Calculated properties

r2SCAN+rVV10 predicts that rhombohedral GaAs$_{3}$ in R3m, rhombohedral has a rigidity modulus of 14 GPa and an E of 38 GPa.

r2SCAN+rVV10 gives monoclinic Ge$_{4}$Si$_{3}$H$_{2}$Se$_{3}$Cl$_{6}$ in P2$_{1}$/c, monoclinic a magnetization M of 0.00 Bohr magnetons per atom.

HSE06 gives Be2PoTe in I-42d a V/N of 23.6 Å³/atom.

r2SCAN gives Cu5HgSn2Te4Se4 in P2 a rigidity modulus of 21 GPa and an E of 55 GPa.

r2SCAN+rVV10 predicts that trigonal Hg$_{2}$Sn(01$\bar{1}$4) surface in P$\bar{3}$m1, trigonal has a surface energy of 0.43 J m-2.

HSE06 predicts that triclinic Al$_{7}$O$_{3}$(PO$_{4}$)$_{5}$ in P1, triclinic has a calculated electronic band gap of 7.16 eV.

r2SCAN predicts that Ti7Cd3C4 in R-3m has a rigidity modulus of 58 GPa and an E of 153 GPa.

HSE06, with r2SCAN's spin-orbit correction and a shift set by hand gives orthorhombic PbSn$_{5}$O$_{12}$ in Cmmm, orthorhombic (wavelength: 355, thickness: 2000, diameter: 50, bias: 3, gap: HSE06, bands: semilocal, shift: 0.6) (remark: with an input set by hand) a calculated photodiode band gap of 2.85 eV.

rev-vdW-DF2 predicts that orthorhombic K$_{4}$Sr$_{3}$Bi(CO$_{3}$)$_{4}$SeF$_{3}$ in Pmm2, orthorhombic has a formation energy from the elements of -2.20 eV atom⁻¹.

r2SCAN+rVV10 gives TaAs2 in C2/m a V/N of 17.9 Å³/atom.

r2SCAN+U predicts that α-manganese selenide has a crystal density of 5.43 g/cm³ and an energy above the lowest-energy combination of other phases of 35 meV atom⁻¹. When it is measured, the density is 5.45 g/cm³ (cubic, 298 K).

PBEsol gives monoclinic ThRu$_{4}$As$_{10}$P$_{2}$ in C2/m, monoclinic a formation energy from the elements of -0.55 eV atom⁻¹.

LDA predicts that hexagonal U$_{2}$Mo has a magnetization M of 0.00 Bohr magnetons per atom.

Boltzmann equation in PET-MAD, on a structure that the potential relaxed and DFT didn't gives YAlO3 in Pnma (temperature: 300) a direction-averaged lattice thermal conductivity at 300 K from the phonon BTE with a machine-learning interatomic potential of 9.64 W/(m K), an isotropic average of κ$_{l}$ at 300 K in the absence of isotopic disorder (MLFF-based Boltzmann transport calculation) of 9.65 W/(m K), a mode-averaged relative phonon linewidth ⟨Γ/ω⟩ (MLFF + BTE, 300 K) of 1.50 %, a relative coherence contribution to the lattice thermal conductivity at 300 K (BTE, machine-learned potential) of 6.00 %, a relative contribution of four-phonon processes to the scattering of heat-carrying modes at 300 K, from the Boltzmann transport equation with a machine-learned potential of 3.0 % and a MLIP-BTE mean free path Λ$_{50}$ at 50% thermal conductivity accumulation at 300 K of 40.7 nm. As measured, YAlO3 (Pnma) has a thermal conductivity of 11 W/(m K) (orthorhombic, single crystal, 300 K, undoped).

r2SCAN gives hexagonal perovskite BaLa$_{4}$Ti$_{4}$O$_{15}$ a K$_{0}$ of 167 GPa.

HSE06 predicts that rhombohedral K$_{2}$MgNb$_{4}$O$_{8}$ in R$\bar{3}$m, rhombohedral has a magnetization M of 0.00 Bohr magnetons per atom.

r2SCAN gives La8Ge10Si8O13 in P-3m1 a calculated electronic band gap of 0.85 eV.

r2SCAN predicts that tetragonal Ni$_{2}$Be$_{6}$Si(114) surface in I4$_{1}$/amd, tetragonal (spin-paired calculation) has a surface energy of 2.19 J m-2.

r2SCAN predicts that the (110) surface of TaW2Si6 in I4/mmm has a surface energy of 2.40 J m-2.

phonons at Γ and the response to a field (r2SCAN) predicts that orthorhombic KGaAs$_{4}$ in Pnma, orthorhombic (temperature: 900, bands: hse06, carriers: holes, doping: 19) has an ε$_{static}$ as supplied to AMSET of 11.4 and an effective polar optical phonon energy of 18 meV.

r2SCAN0 gives NaHoF4 in P4/nbm (remark: 4f levels left out) a calculated electronic band gap of 10.56 eV.

r2SCAN predicts that Gd5Sc3O12 in I212121 has a largest atom-resolved magnetic moment of 6.84 μB, a μ$_{0M}$ of 0.29 T and an energy of the lowest non-ferromagnetic order relative to the ferromagnetic state of -4 meV per magnetic atom.

r2SCAN+U gives monoclinic TiV$_{2}$O$_{7}$ in P2$_{1}$/c, monoclinic a calculated electronic band gap of 2.62 eV.

r2SCAN predicts that rhombohedral CuAu$_{4}$Sn in R3, rhombohedral has a root mean square Fermi velocity of 9.28 10⁵ m/s, a ħω_p,a of 6.23 eV, a Drude plasma frequency for E ∥ b of 6.23 eV and a c-axis plasma frequency of 5.66 eV.

r2SCAN+U predicts that TlVTeO6 in Cc has a magnetization M of 0.00 Bohr magnetons per atom.

r2SCAN+rVV10 gives orthorhombic BeGaAsTe(120) surface in Pmn2$_{1}$, orthorhombic a surface energy of 0.65 J m-2.

r2SCAN gives orthorhombic CoRuB$_{2}$ in Cmcm, orthorhombic a crystal density of 8.73 g/cm³, an energy above the lowest-energy combination of other phases of 67 meV atom⁻¹, a cohesive energy (E$_{coh}$) of 6.11 eV atom⁻¹ and a density of states at the Fermi level of 0.25 per eV per atom.

r2SCAN gives Cs2Hg15Cd2 in R-3m an avg. imaginary dielectric constant from band-to-band transitions (800–2500 nm) of 28.4, a volume-normalized absorption cross-section of a small spherical particle in water, averaged over λ = 700–1350 nm of 4.9 μm² per μm³ and a volume-normalized absorption cross-section of a small spherical particle in water, averaged over λ = 400–700 nm of 14.4 μm² per μm³.

PBEsol predicts that rhombohedral BeW$_{6}$O$_{12}$ in R3, rhombohedral has a V/N of 12.1 Å³/atom.

r2SCAN gives TiFe3Co8Si4 in Pm-3m a crystal density of 7.45 g/cm³, an energy above the lowest-energy combination of other phases of 15 meV atom⁻¹, a cohesive energy (E$_{coh}$) of 5.15 eV atom⁻¹ and a density of states at the Fermi level of 0.21 per eV per atom.

HSE06 predicts that monoclinic ordered Cd$_{0.5}$Zn$_{0.5}$Sb$_{2}$ in P2$_{1}$/c, monoclinic has a calculated electronic band gap of 0.94 eV.

r2SCAN+rVV10, without spin-orbit coupling, averaged at 300 K gives alpha-germanium telluride a direction-averaged hole mass of 0.17 m_0. In experiments on it, the hole mass is 0.3 m_e (2e+20 carriers per cm³, density-of-states).